Computed values

| Crystal | Symmetry | System | Functional | Computed electronic band gap [eV] |
|---|---|---|---|---|
| rhombohedral InGeSe3 | R-3 | - | hybrid DFT (HSE06) | 1.41 |
| orthorhombic YNi5Zn7 | Imm2 | - | DFT (r2SCAN) | 0.00 |
| tetragonal MgSnP2 | I-42d | - | hybrid DFT (HSE06) | 2.14 |
| BiSb3Se6 | P21/m | - | G0W0 with spin-orbit coupling | 0.66 |
| monoclinic Cd2AuGaTe2S2 | Cm | - | hybrid DFT (HSE06) | 0.32 |
| CaCrO4 | I41/a | - | hybrid DFT (HSE06) | 3.58 |
| Be2(BO3)(OH)·H2O | P1 | - | hybrid DFT (HSE06) | 7.48 |
| BiIn7As8S32 | I-4 | - | HSEsol | 2.12 |
| trigonal ordered Hf1.75Ti0.25CN4 | P3m1 | - | r²SCANh | 3.21 |
| monoclinic FeMo17N36 | Cm | - | hybrid DFT (HSE06) | 0.00 |
| orthorhombic BaZnOSe | Cmcm | - | hybrid DFT (HSE06) | 3.01 |
| RbAg3Cu4Al8Te16 | I-4 | - | HSEsol | 1.99 |
| wolframite-type MnMoO4 | P2/c | - | hybrid DFT (HSE06) | 2.15 |
| orthorhombic ordered MgTe0.25Se0.75 | Pmn2_1 | - | DFT (r2SCAN) | 3.20 |
| Sn3S4 | C2/m | - | evGW0 | 0.86 |
| triclinic La7InNb24O72 | P1 | spin polarization neglected | DFT (r2SCAN) | 2.51 |